Relaxed structures from a DFT study of interstitial Na at the threading screw (c-type) dislocation in ZnO (P63mc)

They can include metastable forms and reference structures, such as a clean host or a free molecule. Learned potentials proposed many of the starting structures, and made any amorphous part.

The defect in the dipole's cell (NaO336Zn336, charge +1), relaxed in r2SCAN:
673
Lattice="17.7143 -19.567 2.6031 20.9673 19.567 -2.603 0 0 10.4225" pbc="T T T"
O 27.645 12.114 -1.492
O 18.049 12.105 -1.409
O 16.468 14.871 -1.423
O 21.226 12.134 -1.275
O 24.438 12.135 -1.303
O 19.614 14.969 -1.186
Zn 14.753 10.236 -1.062
O 22.835 14.954 -1.125
Zn 16.388 7.48 -0.85
Zn 27.699 10.242 -0.905
Zn 16.384 12.987 -0.871
O 21.217 17.77 -0.883
Zn 17.999 10.24 -0.794
Zn 19.598 7.446 -0.657
Zn 26.06 7.475 -0.744
Zn 21.216 10.259 -0.676
Zn 24.451 10.262 -0.71
Zn 26.086 13.041 -0.712
Zn 19.6 13.067 -0.663
Zn 17.974 4.656 -0.565
Zn 22.832 7.462 -0.619
Zn 22.837 13.054 -0.608
Zn 17.968 15.873 -0.592
Zn 24.446 4.673 -0.476
Zn 21.206 4.668 -0.447
Zn 21.218 15.846 -0.437
Zn 19.587 1.886 -0.206
Zn 22.796 1.89 -0.166
Zn 26.002 1.885 -0.249
O 32.434 1.92 -0.176
O 5.144 4.649 -0.131
Zn 21.165 -0.901 0.129
Zn 1.908 0.894 0.062
Zn 5.133 0.882 0.073
Zn 37.369 0.89 0.093
O 8.313 4.769 0.072
Zn 14.58 -0.888 0.189
Zn 24.388 -0.905 0.2
Zn 8.322 0.836 0.177
Zn 34.111 0.908 0.162
O 9.772 2.123 0.162
O 34.042 4.652 0.192
O 29.013 -2.182 0.425
Zn 27.558 -0.873 0.447
O 9.995 7.45 0.417
Zn 16.331 -3.665 0.524
Zn 6.739 3.655 0.483
Zn 26.023 -3.695 0.609
O 11.65 4.642 0.6
O 11.594 10.248 0.574
O 30.954 -4.646 0.719
Zn 11.539 1.528 0.746
O 30.795 4.595 0.723
O 13.215 7.46 0.787
Zn 13.119 -3.592 0.856
Zn 32.515 3.61 0.911
Zn 9.832 3.915 0.918
Zn 8.284 6.568 0.851
O 29.245 7.42 0.943
O 14.809 10.264 0.918
Zn 27.584 -6.619 0.973
Zn 30.798 -1.699 1.016
O 8.273 -4.626 1.08
Zn 29.113 -4.025 1.091
O 32.731 -1.987 1.148
O 13.442 1.992 1.077
O 14.829 4.693 1.143
O 16.423 7.465 1.127
O 27.633 10.227 1.073
O 16.406 13.088 1.104
Zn 11.56 -6.503 1.239
O 9.949 -1.728 1.189
Zn 11.54 6.517 1.217
O 26.023 7.435 1.232
O 18.018 10.274 1.182
Zn 30.865 -6.54 1.345
O 27.634 4.608 1.253
O 19.606 7.439 1.321
O 21.213 10.274 1.303
O 24.423 10.269 1.269
O 19.61 13.108 1.316
O 26.037 13.08 1.27
Zn 9.951 -9.324 1.385
O 5.095 -4.622 1.389
O 17.983 4.61 1.414
Zn 30.93 6.475 1.358
O 22.817 7.448 1.361
Zn 13.138 9.328 1.389
O 22.82 13.087 1.37
O 17.995 15.937 1.391
Zn 9.965 -3.702 1.499
O 29.205 1.752 1.529
O 21.2 4.623 1.533
O 24.426 4.626 1.505
Zn 29.305 9.302 1.55
Zn 14.744 12.124 1.549
O 21.216 15.897 1.541
Zn 8.345 -6.517 1.61
O 6.711 -1.821 1.562
O 35.689 -1.747 1.621
Zn 32.512 -3.854 1.714
O 3.495 -1.813 1.712
O 16.336 1.767 1.677
O 25.982 1.832 1.741
Zn 13.142 3.819 1.658
Zn 14.751 6.581 1.66
Zn 16.366 9.343 1.707
Zn 27.661 12.074 1.748
O 19.564 1.811 1.774
O 22.789 1.823 1.814
Zn 29.341 3.795 1.79
Zn 27.685 6.536 1.764
Zn 26.055 9.32 1.82
Zn 17.979 12.133 1.827
Zn 16.353 14.929 1.804
Zn 17.965 6.518 1.914
Zn 19.592 9.324 1.895
Zn 22.822 9.335 1.939
Zn 24.443 12.128 1.93
Zn 6.753 -3.748 1.991
O 1.896 0.978 2.041
Zn 16.323 3.719 2.006
Zn 21.202 6.533 2.033
Zn 24.438 6.54 1.996
Zn 21.2 12.134 1.957
Zn 19.571 14.941 2.047
O 17.908 -0.994 2.098
O 21.178 -0.975 2.111
O 5.152 0.975 2.059
O 37.315 0.998 2.065
Zn 26.067 3.771 2.15
Zn 22.825 14.915 2.107
Zn 3.501 -3.736 2.15
O 14.55 -1.053 2.221
O 24.436 -0.975 2.188
Zn 11.064 -0.663 2.243
O 8.367 1 2.175
O 33.949 1.095 2.173
Zn 19.566 3.738 2.204
Zn 22.811 3.749 2.245
Zn 8.261 -0.937 2.262
Zn 34.001 -0.926 2.265
Zn 14.61 0.956 2.296
O 19.612 -14.906 2.407
O 19.565 -3.753 2.38
O 22.819 -3.751 2.422
Zn 5.123 -0.965 2.418
O 27.655 -0.976 2.423
Zn 37.305 -0.946 2.439
Zn 21.21 17.694 2.353
O 16.352 -14.892 2.486
O 16.311 -3.759 2.502
Zn 1.88 -0.953 2.453
Zn 30.282 0.558 2.517
Zn 17.933 0.943 2.474
Zn 27.468 0.95 2.549
Zn 21.163 0.951 2.531
O 6.762 3.747 2.472
O 17.979 -12.122 2.609
O 21.224 -12.118 2.585
O 19.592 -9.323 2.631
O 17.961 -6.53 2.609
O 21.2 -6.528 2.564
O 26.069 -3.758 2.599
Zn 24.374 0.959 2.562
O 24.433 -12.088 2.713
O 16.354 -9.339 2.745
O 22.823 -9.31 2.672
O 24.448 -6.538 2.677
O 11.547 1.098 2.682
O 14.727 -12.115 2.801
O 14.717 -6.582 2.81
O 13.071 -3.809 2.842
Zn 19.539 -1.834 2.82
Zn 3.523 1.825 2.774
Zn 35.708 1.841 2.826
O 8.351 6.556 2.826
O 26.069 -9.348 2.868
O 27.665 -6.58 2.947
Zn 16.275 -1.812 2.857
Zn 22.78 -1.835 2.866
O 30.854 -1.169 2.92
Zn 6.733 1.817 2.894
O 9.957 3.837 2.869
O 32.444 3.824 2.889
Zn 17.999 -15.871 2.974
Zn 21.225 -15.891 2.967
O 13.095 -9.333 3.01
O 29.263 -3.885 3.031
Zn 25.986 -1.847 3.044
O 9.984 9.305 3.022
Zn 14.781 -15.867 3.134
O 11.465 -12.137 3.124
Zn 17.959 -4.626 3.127
Zn 21.179 -4.63 3.083
Zn 5.113 4.624 3.091
Zn 19.61 -13.081 3.162
Zn 22.818 -13.093 3.216
Zn 19.589 -7.446 3.229
O 11.485 -6.522 3.219
Zn 24.399 -4.641 3.188
Zn 9.827 1.907 3.199
O 11.602 6.486 3.198
Zn 16.39 -13.073 3.267
Zn 17.998 -10.271 3.289
Zn 21.204 -10.266 3.257
Zn 16.388 -7.461 3.346
Zn 22.795 -7.438 3.268
O 30.922 -6.512 3.324
Zn 14.766 -4.683 3.316
O 30.848 6.482 3.342
Zn 24.395 -10.247 3.387
O 9.88 -9.33 3.363
Zn 29.109 -1.977 3.42
Zn 13.188 -1.946 3.406
Zn 32.626 1.957 3.42
Zn 8.261 4.67 3.381
Zn 34.163 4.688 3.362
O 13.203 9.282 3.368
Zn 13.162 -13.066 3.518
Zn 14.773 -10.255 3.476
Zn 25.991 -7.481 3.464
Zn 27.546 -4.71 3.521
O 9.762 -3.854 3.467
O 29.244 9.294 3.529
O 14.81 12.097 3.527
Zn 27.639 -10.253 3.648
Zn 13.161 -7.462 3.641
O 8.247 -6.563 3.589
O 13.138 3.571 3.625
O 14.788 6.45 3.633
Zn 9.925 7.433 3.636
O 32.502 -3.65 3.675
O 29.119 3.836 3.721
O 27.602 6.548 3.739
O 16.409 9.279 3.683
O 27.627 12.095 3.726
Zn 11.553 -10.277 3.794
Zn 29.242 -7.449 3.77
Zn 11.54 -4.634 3.81
O 26.016 9.323 3.796
Zn 11.534 10.236 3.809
O 18.028 12.101 3.803
O 16.447 14.901 3.774
Zn 11.476 4.631 3.854
Zn 30.932 4.612 3.95
O 17.999 6.461 3.892
O 19.62 9.288 3.872
O 22.821 9.309 3.917
O 21.22 12.131 3.936
O 24.432 12.142 3.909
Zn 9.947 -7.467 4.008
Zn 30.823 -4.66 3.976
O 6.679 -3.658 3.98
O 11.342 -1.39 3.96
O 16.368 3.64 3.983
O 21.212 6.483 4.01
O 24.415 6.486 3.975
Zn 13.12 7.429 4.037
O 19.608 14.957 4.029
O 3.466 -3.68 4.13
O 30.761 1.466 4.084
O 26.015 3.669 4.136
O 22.837 14.954 4.087
O 8.187 -0.8 4.242
O 34.059 -0.782 4.249
O 19.585 3.677 4.181
O 22.803 3.683 4.223
Zn 29.316 7.438 4.157
Zn 14.746 10.23 4.15
Zn 9.556 -2.159 4.335
O 14.597 0.835 4.293
Zn 14.679 4.6 4.334
Zn 27.687 10.224 4.315
Zn 16.365 13.02 4.32
O 21.229 17.759 4.333
Zn 8.269 -4.775 4.363
Zn 32.342 -1.81 4.419
O 1.865 -0.892 4.431
O 5.07 -0.884 4.397
O 37.311 -0.879 4.415
O 17.922 0.888 4.449
Zn 12.742 1.717 4.356
Zn 16.343 7.427 4.357
Zn 17.976 10.231 4.41
O 27.523 0.848 4.506
O 21.169 0.897 4.508
O 24.385 0.893 4.539
Zn 27.596 4.78 4.539
Zn 26.032 7.491 4.473
Zn 21.202 10.255 4.536
Zn 24.437 10.271 4.503
Zn 26.079 13.05 4.501
Zn 19.587 13.055 4.546
Zn 5.101 -4.659 4.616
Zn 28.948 2.141 4.624
Zn 17.924 4.639 4.649
Zn 19.574 7.441 4.551
Zn 22.812 7.464 4.595
Zn 22.828 13.054 4.605
Zn 17.956 15.851 4.633
Zn 24.414 4.675 4.736
O 16.337 -1.879 4.845
O 19.577 -1.875 4.8
O 22.826 -1.877 4.846
Zn 35.637 -1.847 4.843
O 3.572 1.878 4.752
Zn 16.221 1.852 4.804
O 35.834 1.939 4.793
Zn 21.178 4.665 4.764
Zn 21.213 15.838 4.773
O 21.228 -15.818 4.945
Zn 6.684 -1.88 4.886
O 6.855 1.858 4.877
O 17.977 -15.798 4.951
Zn 3.479 -1.885 4.952
O 26.076 -1.876 5.025
Zn 19.526 1.88 4.996
O 14.727 -15.776 5.105
O 19.606 -13.032 5.139
O 21.206 -4.65 5.062
O 17.955 -4.648 5.105
O 10.19 1.872 5.13
Zn 22.763 1.894 5.051
Zn 25.962 1.913 5.064
O 5.18 4.642 5.073
O 16.358 -13.021 5.242
O 22.84 -13.036 5.195
O 21.218 -10.237 5.235
O 19.591 -7.441 5.207
O 22.833 -7.437 5.246
O 24.461 -4.657 5.17
O 17.988 -10.25 5.265
O 16.377 -7.481 5.321
O 14.781 -4.777 5.294
O 29.295 -1.939 5.341
Zn 17.958 -0.889 5.322
Zn 21.187 -0.896 5.342
Zn 1.948 0.897 5.267
Zn 5.189 0.885 5.287
Zn 37.424 0.901 5.276
O 8.43 4.642 5.35
O 34.197 4.841 5.336
Zn 17.997 -17.724 5.374
O 24.445 -10.237 5.362
O 26.064 -7.474 5.438
O 13.317 -2.133 5.381
Zn 24.416 -0.887 5.42
Zn 14.764 -0.846 5.403
Zn 8.527 0.876 5.377
Zn 34.299 0.876 5.36
O 32.884 2.227 5.359
O 13.116 -12.98 5.489
O 14.733 -10.221 5.451
O 27.678 -4.7 5.488
Zn 19.614 -14.937 5.641
O 13.094 -7.463 5.623
Zn 19.583 -3.678 5.615
Zn 27.693 -0.896 5.569
O 10.011 7.439 5.614
Zn 16.394 -14.93 5.738
Zn 16.352 -3.665 5.714
Zn 22.812 -3.688 5.651
Zn 6.763 3.653 5.714
Zn 18.01 -12.129 5.845
Zn 21.214 -12.12 5.818
O 11.489 -10.266 5.774
O 29.322 -7.474 5.75
Zn 17.989 -6.479 5.835
Zn 21.202 -6.483 5.799
O 11.439 -4.653 5.807
Zn 26.028 -3.685 5.85
O 11.643 4.639 5.825
O 11.596 10.238 5.788
Zn 19.604 -9.3 5.864
Zn 22.808 -9.294 5.911
Zn 24.423 -6.492 5.914
O 30.929 -4.669 5.949
O 30.807 4.642 5.945
Zn 14.797 -12.102 6.018
Zn 24.401 -12.111 5.962
Zn 16.407 -9.328 5.979
O 9.872 -7.472 5.99
Zn 11.546 -1.551 5.956
Zn 31.131 1.529 5.985
Zn 8.341 6.481 6.044
O 13.204 7.437 6.012
Zn 26.028 -9.333 6.102
Zn 14.805 -6.581 6.062
Zn 13.256 -3.927 6.135
Zn 9.975 3.572 6.06
Zn 32.662 4.012 6.144
O 29.236 7.461 6.141
O 14.806 10.247 6.127
Zn 13.162 -9.33 6.24
Zn 27.636 -6.548 6.171
Zn 29.224 -3.685 6.204
O 8.253 -4.704 6.338
O 9.643 -2.005 6.278
O 14.809 4.609 6.305
O 16.407 7.436 6.332
O 27.643 10.275 6.293
O 16.431 13.03 6.3
Zn 11.564 -12.136 6.366
Zn 11.547 -6.529 6.421
O 32.571 -1.849 6.381
O 13.131 1.708 6.422
O 18.022 10.244 6.387
O 27.626 4.669 6.514
Zn 11.526 6.488 6.455
O 19.611 7.431 6.53
O 26.019 7.466 6.451
O 21.219 10.271 6.515
O 24.425 10.283 6.481
O 19.618 13.099 6.527
O 26.05 13.099 6.48
Zn 9.952 -9.337 6.592
Zn 30.848 -6.529 6.573
O 5.095 -4.614 6.595
O 29.161 1.898 6.563
O 17.986 4.615 6.631
Zn 30.913 6.53 6.568
O 22.823 7.446 6.574
Zn 13.139 9.308 6.598
O 22.829 13.092 6.582
O 18.007 15.931 6.625
Zn 13.117 3.684 6.722
O 21.213 4.619 6.744
O 24.44 4.615 6.717
Zn 14.749 12.108 6.746
Zn 32.472 -3.736 6.787
O 35.696 -1.79 6.826
O 16.37 1.811 6.8
Zn 14.74 6.504 6.831
Zn 29.308 9.336 6.762
O 21.231 15.897 6.753
Zn 8.333 -6.59 6.858
Zn 9.938 -3.835 6.859
O 3.507 -1.812 6.933
O 6.743 -1.777 6.858
Na 30.622 -1.031 6.947
Zn 16.362 9.316 6.907
O 19.582 1.814 6.977
O 22.824 1.815 7.03
O 26.081 1.784 7.037
Zn 29.316 3.786 6.983
Zn 27.686 6.587 6.988
Zn 26.065 9.353 7.033
Zn 18.002 12.095 7.036
Zn 16.411 14.84 7.019
Zn 17.964 6.523 7.123
Zn 19.601 9.314 7.106
Zn 22.831 9.335 7.149
Zn 24.46 12.142 7.141
Zn 6.753 -3.727 7.192
O 1.966 0.972 7.247
Zn 16.325 3.74 7.228
Zn 21.207 6.529 7.242
Zn 24.447 6.534 7.203
Zn 21.214 12.132 7.168
O 18.054 -17.666 7.348
O 17.945 -0.982 7.309
O 21.209 -0.974 7.324
O 5.206 0.985 7.269
O 34.415 0.985 7.323
O 37.465 0.984 7.256
Zn 19.594 14.931 7.256
Zn 22.846 14.921 7.318
Zn 3.502 -3.735 7.368
O 14.721 -1.017 7.404
O 24.477 -0.983 7.402
Zn 33.983 -0.932 7.406
O 8.556 1.042 7.409
Zn 19.574 3.74 7.408
Zn 26.081 3.743 7.355
Zn 8.461 -0.965 7.484
Zn 12.024 0.627 7.465
Zn 14.819 0.921 7.492
Zn 22.823 3.743 7.458
O 19.638 -14.905 7.619
O 22.838 -3.752 7.63
O 19.587 -3.745 7.594
Zn 5.134 -0.952 7.644
O 27.845 -1.019 7.629
Zn 37.299 -0.95 7.621
Zn 21.236 17.698 7.556
O 16.389 -14.885 7.715
O 16.332 -3.755 7.704
Zn 1.885 -0.955 7.664
O 31.523 0.891 7.68
Zn 17.95 0.958 7.669
Zn 21.185 0.954 7.736
Zn 27.786 0.966 7.661
O 6.785 3.747 7.692
O 18.002 -12.114 7.821
O 21.245 -12.123 7.796
O 19.608 -9.322 7.842
O 17.978 -6.526 7.815
O 21.216 -6.53 7.777
O 26.087 -3.739 7.828
Zn 24.431 0.952 7.765
O 24.478 -12.132 7.935
O 22.844 -9.323 7.887
O 24.459 -6.53 7.892
O 11.535 -1.133 7.902
O 14.782 -12.043 7.995
O 16.38 -9.313 7.955
O 14.74 -6.566 8.038
Zn 19.573 -1.825 8.036
Zn 3.58 1.832 7.984
Zn 6.829 1.801 8.043
O 10.023 3.789 8.047
O 8.369 6.564 8.018
O 26.079 -9.35 8.077
O 27.689 -6.578 8.145
O 13.133 -3.854 8.086
Zn 16.356 -1.825 8.131
Zn 22.817 -1.835 8.075
Zn 35.956 1.856 8.115
Zn 33.016 2.045 8.114
O 32.543 3.91 8.119
Zn 18.023 -15.876 8.187
Zn 21.25 -15.89 8.174
O 13.102 -9.313 8.22
O 29.32 -3.759 8.208
Zn 26.084 -1.803 8.201
O 9.982 9.307 8.234
Zn 14.793 -15.875 8.322
Zn 17.983 -4.625 8.327
Zn 21.199 -4.631 8.293
Zn 5.138 4.618 8.314
Zn 19.626 -13.081 8.372
Zn 22.836 -13.1 8.431
O 11.479 -12.107 8.352
Zn 19.602 -7.445 8.439
O 11.483 -6.5 8.403
Zn 24.422 -4.631 8.409
Zn 13.261 -1.925 8.43
O 11.602 6.501 8.435
Zn 16.403 -13.06 8.466
Zn 18.012 -10.266 8.503
Zn 21.218 -10.269 8.469
Zn 22.812 -7.445 8.477
Zn 8.328 4.664 8.517
Zn 24.419 -10.277 8.591
O 9.881 -9.295 8.573
Zn 16.414 -7.449 8.572
O 30.913 -6.519 8.555
Zn 14.83 -4.681 8.602
Zn 27.617 -4.691 8.644
Zn 9.909 1.929 8.613
Zn 34.26 4.724 8.648
O 30.843 6.462 8.55
O 13.207 9.302 8.578
Zn 14.797 -10.204 8.693
Zn 26.011 -7.476 8.661
O 13.325 3.832 8.69
O 29.25 9.289 8.741
O 14.825 12.102 8.728
Zn 13.228 -12.938 8.753
Zn 13.163 -7.44 8.841
O 8.296 -6.466 8.833
O 32.586 -3.792 8.787
O 9.942 -3.593 8.826
O 14.841 6.542 8.811
Zn 27.641 -10.272 8.856
Zn 29.081 -1.969 8.906
Zn 9.924 7.436 8.858
O 16.428 9.317 8.886
Zn 11.554 -10.24 9.007
Zn 29.239 -7.463 8.992
O 29.231 3.645 8.989
Zn 11.547 4.616 9.026
O 27.639 6.512 8.965
O 26.034 9.313 9.009
Zn 11.533 10.234 9.019
Zn 11.608 -4.644 9.062
Zn 30.85 -4.649 9.139
O 18.019 6.475 9.104
O 19.634 9.29 9.084
O 22.831 9.308 9.127
Zn 9.964 -7.438 9.241
O 6.713 -3.651 9.169
O 11.75 1.359 9.18
O 16.407 3.645 9.217
Zn 30.995 4.599 9.162
O 21.229 6.484 9.22
O 24.434 6.483 9.181
Zn 13.139 7.445 9.228
O 3.491 -3.678 9.346
O 26.046 3.668 9.338
O 30.908 -1.211 9.415
O 34.143 -0.764 9.446
O 19.618 3.677 9.387
O 22.83 3.682 9.436
Zn 29.335 7.44 9.388
Zn 8.395 -4.614 9.531
Zn 10.311 -1.734 9.546
O 8.473 -0.844 9.482
Zn 31.334 0.581 9.532
O 14.906 0.783 9.472
Zn 6.734 -7.429 9.558
Zn 32.736 -2.073 9.594
O 1.897 -0.894 9.645
O 5.152 -0.894 9.62
O 37.346 -0.864 9.609
O 18.013 0.876 9.647
Zn 13.531 2.138 9.558
Zn 14.811 4.759 9.593
O 27.642 0.823 9.711
O 21.206 0.889 9.713
O 24.405 0.874 9.744
Zn 27.669 4.724 9.702
Zn 5.144 -4.638 9.829
Zn 6.846 -1.86 9.988
O 19.546 -1.876 10.016
O 3.524 1.878 9.963
O 6.758 1.872 10.029
O 16.255 -1.867 10.115
O 22.799 -1.886 10.055
Zn 35.701 -1.833 10.053
Zn 16.395 1.871 10.128
O 35.715 1.909 10.091
Zn 28.993 2.111 10.062
O 18.012 -15.798 10.169
O 21.251 -15.812 10.154
Zn 3.532 -1.876 10.153
O 26.041 -1.884 10.191
O 14.765 -15.783 10.319
O 21.185 -4.652 10.272
O 17.925 -4.642 10.309
O 16.365 -13.002 10.447
O 19.609 -13.021 10.35
O 22.841 -13.044 10.408
O 21.209 -10.236 10.446
O 19.572 -7.435 10.418
O 24.437 -4.662 10.388
O 12.929 -1.888 10.361
O 17.972 -10.228 10.48
O 16.334 -7.433 10.546
O 22.816 -7.441 10.454
Zn 17.915 -0.894 10.537
Zn 18.097 -17.721 10.599
O 24.432 -10.251 10.565
O 26.027 -7.511 10.637
O 27.598 -4.807 10.621
O 14.669 -4.656 10.57
O 13.145 -12.968 10.728
O 14.731 -10.205 10.669
O 13.076 -7.452 10.82
Zn 19.563 -3.681 10.824
Zn 16.432 -14.907 10.926
Zn 19.643 -14.925 10.852
Zn 22.792 -3.693 10.864
Zn 21.222 -12.118 11.03
O 11.485 -10.261 10.985
O 29.314 -7.466 10.975
Zn 21.189 -6.484 11.009
O 11.448 -4.654 11.033
Zn 18.015 -12.11 11.054
Zn 19.6 -9.294 11.076
Zn 22.805 -9.298 11.117
Zn 17.975 -6.47 11.055
Zn 24.409 -6.499 11.118
Zn 14.824 -12.075 11.25
Zn 24.412 -12.127 11.159
Zn 16.395 -9.289 11.194
O 9.882 -7.457 11.217
Zn 26.01 -9.36 11.313
Zn 14.747 -6.496 11.259
Zn 13.156 -9.311 11.453
Zn 11.56 -12.133 11.567
O 17.998 -17.673 12.578
